Relaxed structures from a DFT study of these cases:
- bulk wurtzite AlN; stress-free
- bulk fcc Pt; stress-free
- a shorted capacitor of wurtzite AlN (0001) between Pt(111) electrodes; 8 cation planes thick, fcc Pt strained to fit the film, abrupt single-domain model

They can include metastable forms, forms that only their symmetry keeps from distorting, and reference structures, such as a clean host or a free molecule. Many lattices were held, and may come from another functional. Learned potentials proposed many of the starting structures, and made any amorphous part.

A periodic stack of film and electrode (24 Al, 26 N and 20 Pt atoms), relaxed in r2SCAN+rVV10 with its third lattice vector free:
70
Lattice="0 5.3705 0 -4.651 2.6853 0 2.6115 0.233 33.0263" pbc="T T T"
Al -1.506 2.6 0.023
Al -4.606 7.974 0.024
N -3.054 5.288 1.81
N -1.505 2.599 1.91
N 0.042 5.288 1.911
Al -3.056 3.51 2.456
Al 0.057 3.49 2.458
Al -1.518 6.174 2.464
N -3.057 3.503 4.357
N 0.052 3.489 4.358
N -1.515 6.174 4.361
Al -1.507 2.599 4.934
Al 0.044 5.284 4.934
Al -3.058 5.283 4.958
N -1.507 2.598 6.835
N 0.044 5.283 6.836
N -3.057 5.283 6.85
Al -3.057 3.49 7.426
Al 0.041 3.493 7.425
Al -1.504 6.179 7.424
N -3.053 3.49 9.324
N 0.045 3.492 9.323
N -1.502 6.178 9.323
Al -1.502 2.596 9.912
Al -3.054 5.282 9.903
Al 0.047 5.282 9.907
N -1.499 2.597 11.813
N -3.051 5.284 11.802
N 0.049 5.282 11.804
Al -3.054 3.495 12.387
Al 0.054 3.495 12.394
Al -1.5 6.174 12.393
N -3.053 3.499 14.281
N 0.06 3.499 14.294
N -1.497 6.173 14.292
Al -1.502 2.603 14.853
Al -3.046 5.279 14.883
Al 0.059 5.29 14.884
N -1.509 2.607 16.727
N -3.049 5.283 16.795
N 0.057 5.295 16.796
Al 0.035 3.497 17.333
Al -1.506 6.2 17.341
Al -3.044 3.498 17.414
N -0.195 3.458 19.202
N -1.587 6.436 19.216
Pt -2.106 2.979 19.783
Pt 0.276 1.586 19.858
Pt 0.384 4.445 20.831
Pt -2.122 5.474 20.88
Pt 0.982 2.843 23.104
Pt -1.325 4.185 23.108
Pt 1.01 5.557 23.1
Pt -1.329 6.895 23.088
Pt 1.933 1.379 25.485
Pt -0.402 2.708 25.519
Pt -0.392 5.391 25.492
Pt 1.931 4.052 25.567
Pt 0.742 6.196 27.821
Pt -1.64 4.831 27.914
Pt 0.741 3.533 27.993
Pt -1.557 7.54 28.003
Pt -0.417 5.527 30.121
Pt 1.79 1.447 30.426
Pt -0.455 2.955 30.44
Pt 1.997 4.11 30.457
N 1.162 1.076 32.47
N -0.442 3.666 32.494
N -2.047 6.447 32.495
Al -0.442 5.518 32.88

A periodic stack of film and electrode (24 Al, 26 N and 20 Pt atoms), relaxed in r2SCAN+rVV10 with its third lattice vector free:
70
Lattice="0 5.3705 0 -4.651 2.6853 0 -1.1728 3.0503 34.5701" pbc="T T T"
N -0.335 0.334 1.451
N -1.924 3.019 1.453
N -3.455 5.67 1.452
Al -0.354 3.904 2.018
Al -1.905 6.588 2.018
Al -3.455 3.903 2.059
N -3.455 3.905 3.946
N -0.355 3.905 3.922
N -1.905 6.59 3.922
Al -1.902 3.008 4.513
Al -3.455 5.699 4.513
Al -0.358 5.693 4.513
N -1.904 3.01 6.412
N -3.457 5.698 6.411
N -0.358 5.696 6.412
Al -3.457 3.906 6.993
Al -0.356 3.906 6.998
Al -1.907 6.592 6.998
N -3.458 3.905 8.894
N -0.357 3.905 8.896
N -1.908 6.59 8.896
Al -1.909 3.01 9.479
Al -3.459 5.695 9.48
Al -0.358 5.695 9.48
N -1.909 3.007 11.376
N -3.46 5.692 11.378
N -5.01 8.378 11.378
Al -3.459 3.901 11.961
Al -5.011 6.587 11.96
Al -1.91 6.588 11.96
N -3.459 3.898 13.859
N -5.013 6.583 13.858
N -1.91 6.583 13.857
Al -1.91 3 14.445
Al -3.462 5.689 14.44
Al -5.01 8.373 14.44
N -3.465 5.688 16.337
N -5.005 8.372 16.339
N -1.909 2.992 16.352
Al -3.449 3.905 16.962
Al -5.019 6.589 16.969
Al -1.91 6.555 16.973
Pt -1.903 4.923 19.249
Pt -4.251 6.27 19.371
Pt -1.906 7.587 19.352
Pt -4.206 8.956 19.368
Pt -1.073 3.534 21.818
Pt -3.394 4.867 21.8
Pt -1.083 6.222 21.79
Pt -3.41 7.555 21.823
Pt -2.239 5.575 24.188
Pt -4.553 6.922 24.233
Pt -2.22 8.266 24.238
Pt -4.561 9.599 24.191
Pt -1.054 3.567 26.634
Pt -3.405 4.883 26.567
Pt -1.103 6.249 26.56
Pt -3.414 7.586 26.597
Pt -2.346 5.554 28.982
Pt -2.353 8.23 29.006
Pt -4.669 9.574 28.976
Pt -4.693 6.879 29.065
N -4.567 6.968 31.114
N -4.608 6.955 32.237
N -4.628 6.95 33.49
N -3.078 4.266 33.588
N -1.528 6.951 33.588
Al -2.915 5.962 34.136
Al -1.688 8.649 34.132
Al -4.628 8.928 34.134
